formula; system; functional; remark; log₁₀ rate constant (s⁻¹) at 200 °C; log₁₀ rate constant (s⁻¹) at 300 °C; log₁₀ rate constant (s⁻¹) at 400 °C
B out-diffusion at the Si/Ti-terminated C54-TiSi₂(131) surface; axes a < b < c, 1.4 B atoms/nm², from its most stable site 2.15 to 4.3 Å deep to that up to 2.15 Å deep; r2SCAN+rVV10 + harmonic transition-state theory on rescaled rev-vdW-DF2 geometries and vibrations; "not checked against measurements; the saddle leads to a state with a displaced host atom"; 7.0; 8.1; 8.9
near-surface outward diffusion of atomic H in the Al-terminated NiAl(100) slab; 1.5 H/nm², most stable site at depth 2.15–4.3 Å → most stable subsurface site at depth ≤ 2.15 Å, no tunneling correction; BEEF-vdW + harmonic transition-state theory on rescaled rev-vdW-DF2 geometries and vibrations; not checked against measurements; 8.7; 9.5; 10.1